| formula | symmetry | case | functional | remark | work function [eV] |
|---|---|---|---|---|---|
| SrMg2In6 | Immm | (100) surface, 8.9 Å film | PBEsol | - | 3.78 |
| tetragonal NbNiGe | I4/mmm | (0 0 1) slab, 6.4 Å thick film | HSE06 | doubtful | 3.86 |
| HfZrRuRh | F-43m | (110) surface, 4.6 Å film | HSE06 | - | 3.96 |
| monoclinic AgCuNiSn | P2₁/m | (0 1 0) slab, 4.3 Å thick film | vdW-DF2 | - | 4.59 |
| Au3Ag2 | P4/m | (110) surface, 18.0 Å film | BEEF-vdW | - | 4.75 |
| orthorhombic ZrPd₂Si₂ | Cmc2₁ | (0 1 0) slab, 22.4 Å thick film | HSE12s | - | 4.30 |
| Pd₄Au₅ | - | film, in (100) orientation,, slab thickness ca. 8 Å, Miller indices {110} in the underlying cubic lattice, Cu substitution at the outermost Au positions | PBEsol | - | 4.81 |
| hexagonal Ti₂Co₃Ge | P6₃/mmc | (101̄0) slab, 12.5 Å thick film | r2SCAN | - | 4.20 |
| perovskite CaNbO₃ | - | (0 0 1) slab, 5.5 Å thick film | r2SCAN+D3(BJ) | - | 2.54 |
| hexagonal Ta₂PdAl₃ | P6₃/mmc | (101̄0) slab, 13.4 Å thick film | r2SCAN+SOC | - | 4.21 |
| rhombohedral MgYPd₄Sn₂ | R3̄m | (112̄0) slab, 11.5 Å thick film | r2SCAN | - | 3.85 |
| hexagonal YNi₂Ge | P6₃/mmc | (101̄0) slab, 10.5 Å thick film | LDA | - | 3.61 |
| tetragonal WCrB₂ | I4₁md | (1 0 0) slab, 4.5 Å thick film | r2SCAN | doubtful | 4.64 |
| hexagonal Fe₃Al | P6₃/mmc | (0001) slab, 10.3 Å thick film | PBEsol | - | 4.95 |
| orthorhombic Ru₃Ir | Imm2 | (1 0 0) slab, 5.4 Å thick film | PBEsol | - | 4.70 |
| Au₄Cu₂Zn₃ | - | film, in (001) orientation,, slab thickness of about 12 Å, surface indexed in the ordered cell | r2SCAN | - | 4.58 |